compound & symmetry & system & functional & result \\
\hline
Ge6C & C2/m & Sb substituting for Ge (site 5 of 6), 1 in 24 & optB88-vdW & near-Fermi-level density of states (DOS, window half-width ≈ 0.4 eV) 0.106 states/eV per atom \\
MnTlAsI$_6$ & P312, no. 149 & (11-20) surface plane, 7.3 Å thick layer & PBEsol+SOC & net magnetic moment μ 0.56 μB/atom \\